(001) ZrRuOsSi surface (No. 129) by r²SCAN => γ_surf 2.32 J/m²
Ta3WNi4B4 (No. 6) by r²SCAN => calculated band gap 0.00 eV
CuNbMo2Se6 (Cmc21), gap: HSE06, wavelength: 248, thickness: 500 by an independent-particle absorption spectrum (r²SCAN, shifted to HSE06's gap) => calculated absorption onset offset E_onset − Eg 0.32 eV, index of refraction at 248 nm 2.71, birefringence value (Δn) at λ = 248 nm 1.292
cinnabar HgTe (No. 152) by r²SCAN => net spin moment 0.00 μB/atom
RuGa4 (No. 229) by HSE06 => calculated band gap 0.00 eV
BaFeN2 (No. 64), temperature: 300 by Boltzmann equation in PET-OMat, on a structure that the potential relaxed and DFT didn't => MLIP-BTE ⟨κ_lat⟩ at 300 K 3.21 W m⁻¹ K⁻¹, lattice thermal conductivity along the most conductive direction at 300 K from the Boltzmann transport equation with a machine-learned potential 3.91 W m⁻¹ K⁻¹, lowest directional lattice thermal conductivity at 300 K from the Boltzmann transport equation with a machine-learning interatomic potential 1.97 W m⁻¹ K⁻¹, κL,max/κL,min at 300 K (MLIP, BTE) 1.98, isotropic average of κl at 300 K in the absence of isotopic disorder (MLFF-based Boltzmann transport calculation) 3.22 W m⁻¹ K⁻¹, mean relative phonon linewidth at 300 K (BTE, machine-learning potential) 2.33 %
(31-42) Tl3AsSe3 surface (No. 160) by r²SCAN+rVV10 => γ_surf 0.34 J/m²
CaPt3O6 (No. 65), temperature: 300 by r²SCAN => r2SCAN Boltzmann-transport lattice thermal conductivity κl along the best-conducting direction at 300 K 50.15 W m⁻¹ K⁻¹, isotopically pure average lattice thermal conductivity at 300 K (r2SCAN, BTE) 43.21 W m⁻¹ K⁻¹, four-phonon contribution to the total scattering rate of heat-carrying phonons at 300 K (BTE, r2SCAN) 4.7 %, mean free path above which phonons carry half of the heat at 300 K (Boltzmann transport, r²SCAN) 165.9 nm, phononic thermal conductivity κph parallel to the crystallographic a axis at 300 K from the BTE at the r2SCAN level 42.27 W m⁻¹ K⁻¹, r2SCAN lattice thermal conductivity κL in the b direction at 300 K from the phonon Boltzmann equation 35.44 W m⁻¹ K⁻¹
Co6AlGe (No. 123) by r²SCAN => maximum on-site magnetic moment 1.98 Bohr magnetons, μ_0M_s 1.18 T, absolute spin polarisation at the Fermi level 15 %, FM stabilisation energy against the most favourable competing order 150 meV per magnetic atom
Ta2Fe4ZnSn (No. 123) by r²SCAN+rVV10 => maximum on-site magnetic moment 2.16 Bohr magnetons, μ_0M_s 0.00 T, absolute spin polarisation at the Fermi level 0.00 %, FM stabilisation energy against the most favourable competing order -178 meV per magnetic atom
Ca3SnI2 (P3112) by r²SCAN+rVV10 => formation energy -1.25 eV/atom
Cu2CdSiTeSe3 (No. 8) by r²SCAN+rVV10 => shear elastic modulus 25 GPa, elastic modulus 66 GPa
Bi2Ti2O7 (No. 46) by r²SCANh (remark: without LO-TO splitting) => highest optical phonon frequency at Γ 772 1/cm
TlCd4O4 (No. 87) by GGA-PBEsol => calculated band gap 0.00 eV
(20-21) DyTaN2 surface (No. 194) by r²SCAN => γ_surf 2.25 J/m²
La2O2S (No. 164), temperature: 300, grain: 20 by Boltzmann equation in PET-MAD, on a structure that the potential relaxed and DFT didn't => mean LTC in 20 nm grains at 300 K from Boltzmann transport calculations using a machine-learned force field 3.04 W m⁻¹ K⁻¹
Li2BeSiO4 (Pc), temperature: 300 by HSE06 => maximum directional lattice thermal conductivity κ_lat at T = 300 K (BTE with HSE06 force constants) 26.22 W m⁻¹ K⁻¹, orientation-averaged phonon thermal conductivity at 300 K excluding phonon-isotope scattering (BTE with the HSE06 hybrid functional) 25.00 W m⁻¹ K⁻¹, 4ph share of the total scattering rate of heat-carrying phonons at 300 K (HSE06 phonon BTE) 3.8 %, mean free path above which phonons carry half of the heat at 300 K (Boltzmann transport, HSE06) 74.6 nm, κL along a at 300 K (HSE06, BTE) 24.84 W m⁻¹ K⁻¹, lattice thermal conductivity along the b axis at 300 K from the Boltzmann transport equation with HSE06 22.86 W m⁻¹ K⁻¹
Sc3Zr3TaN8 (No. 12) by r²SCAN => formation energy -1.90 eV/atom
ordered Hf0.5Zr0.5N (No. 166) by GGA-PBEsol => electron-phonon resistivity at 300 K along the direction of highest conductivity 12.06 uOhm cm, maximum-to-minimum directional resistivity ratio 1.18, Ziman resistivity ρe-ph at T = 77 K 1.29 uOhm cm, relative temperature coefficient of the electron-phonon resistivity, d(ln ρ)/dT, at 300 K 0.427 % per K, Drude scattering time τ at 300 K 5.7 fs, plasma frequency (PBEsol) 8.23 eV
ordered CdSe0.25S0.75 (No. 221) by HSE06 => calculated direct band gap 1.69 eV, calculated Eg^SOC 0.71 eV, density ρ 6.19 g/cc, E_compound − E_competing phases 153 meV/atom
NiPt3Zn2H2 (No. 164) by r²SCAN => net spin moment 0.00 μB/atom
ZnTiN2 (No. 122) by HSE06 => formation energy -0.95 eV/atom
AgInTe2 (No. 33), temperature: 900, bands: hse06, carriers: holes, doping: 19 by strained cells' stresses (r²SCAN+rVV10) => longitudinal elastic modulus (AMSET input) 62 GPa
Na4ScAs (No. 129) by r²SCAN => calculated band gap 0.00 eV